{"formula": "CoSc7I12", "sg": "R-3, no. 148", "xc": "r2SCAN+U", "enthalpy of formation [eV per atom]": -1.20}
{"formula": "Mn9Cu2Al5", "sg": "I4/mmm, no. 139", "xc": "r2SCAN meta-GGA", "enthalpy of formation [eV per atom]": -0.23}
{"formula": "Cu2FeGeSe4", "sg": "I-42m", "xc": "r2SCAN meta-GGA", "enthalpy of formation [eV per atom]": -0.33}
{"formula": "Rb2YCuSb2", "sg": "P-4m2, no. 115", "xc": "r2SCAN meta-GGA", "enthalpy of formation [eV per atom]": -0.67}
{"formula": "PtRh2O4", "sg": "Pm, no. 6", "xc": "r2SCAN meta-GGA", "enthalpy of formation [eV per atom]": -0.73}
{"formula": "Sm7Hg6Si2", "sg": "P2/m, no. 10", "xc": "r2SCAN meta-GGA", "enthalpy of formation [eV per atom]": -0.59}
{"formula": "CoPt2S4", "sg": "Fd-3m, no. 227", "xc": "r2SCAN meta-GGA", "enthalpy of formation [eV per atom]": -0.40}
{"formula": "BaSr2Cl6", "sg": "I4/mmm, no. 139", "xc": "r2SCAN meta-GGA", "enthalpy of formation [eV per atom]": -2.88}